Calculated properties

According to PET-MAD-S 1.6 (machine-learned potential), Pd$_{6}$Zn$_{2}$B (space group Fm$\bar{3}$m) (remark: without LO-TO splitting) has a maximum zone-center phonon frequency (no LO-TO splitting) of 604 cm-1.